Calculated properties

Formula	Symmetry	Case	Theory	Acceptor level (0/1-) above E$_v$ [eV]	Acceptor level (0/1-) below E$_c$ [eV]
3C-SiC	F-43m	N on C's site next to a vacancy of C	DFT-HSE06	2.16	0.07